| Compound | Space group | System | Functional | Integrated spin magnetization in the atom's Voronoi volume [electrons] |
|---|---|---|---|---|
| diamond cubic Si | Fd-3m | Ge on Si's site next to interstitial Fe, charge +1, spin 3/2, about Cs symmetry, nucleus: Si with 4 Si at 2.35 to 2.39 Å and 1 Fe at 2.78 Å, 2.78 Å from the atom with the most spin, mean of 2 alike | DD-PBE0 on HSE06 geometries | -0.011 |